Computed values

According to r2SCAN, Y₃Cu₄SiGe₃ (space group Imm2) has a DOS near EF (about ±0.4 eV) of 0.220 states/eV per atom and a mixing energy relative to Y₃Cu₄Si₄ and Y₃Cu₄Ge₄ in the Immm structure of 2.395 meV atom⁻¹.
At the PBEsol level, cadmium at the silver position in AgCuFe₂O₄ (space group P-6m2) (1 in 4) (remark: doubtful: it relaxed to a cell whose proportions differ from the given one's by over 8%) shows a DOS near EF (about ±0.4 eV) of 0.670 states/eV per atom, a degree of spin polarisation around EF of -73.21 %, a net spin magnetization integrated over the cell of 9.136 μ_B and a largest on-site spin moment of 1.065 μ_B.
At the BEEF-vdW level, La₅PSe₄ (space group I4/mmm) shows a DOS near EF (about ±0.4 eV) of 0.638 states/eV per atom.
According to PBEsol+SOC, Mg₄Pt₄Zn₃In (space group P-43m) (remark: doubtful) has a DOS near EF (about ±0.4 eV) of 0.369 states/eV per atom.